Calculated properties

Formula & Symmetry & Method & Remark & Formation energy [eV atom⁻¹] \\
\hline
Mg4S2SeTe & Amm2 & PBEsol+D3(BJ) & - & -1.23 \\
RuRh$_2$ & Immm & DFT-r2SCAN & - & 0.01 \\
Cu$_3$Ag & I4/mmm & r²SCAN+rVV10 & - & 0.10 \\
CuAgIn$_2$S$_4$ & I-4 & DFT-PBEsol & - & -0.48 \\
SrLa2F8 & C2/m & WC & doubtful: it includes the strain energy of another functional's geometry & -4.02 \\
Pt$_3$SSe$_5$ & P3m1 & rev-vdW-DF2 & - & -0.38 \\
Sr$_2$LaHfO$_6$ & C2/m & DFT (LDA) & doubtful: it includes the strain energy of another functional's geometry & -3.35 \\
RuPt$_2$Al$_4$ & R-3m & DFT-r2SCAN & - & -1.03 \\
Zn5Tl2S8 & I-4m2 & DFT (LDA) & doubtful: it includes the strain energy of another functional's geometry & -0.67 \\
InGa$_4$AlNP$_5$ & Cm & SCAN+rVV10 & doubtful: it includes the strain energy of another functional's geometry & -0.43 \\
CaPd$_2$Ga$_3$ & P6/mmm & r²SCAN+SOC & - & -0.68 \\
NaLaAuBi & F-43m & DFT-r2SCAN & - & -0.80 \\
Sb$_2$AsP$_9$ & P1 & rev-vdW-DF2 & - & 0.09 \\
PtN2 & Pa-3 & DFT-HSE06 & doubtful & 0.44 \\
WRu$_2$Ni & I4/mmm & DFT-PBEsol & - & 0.02 \\
Hf$_5$ZrGa$_3$O$_3$ & Cm & DFT-PBEsol & - & -1.41 \\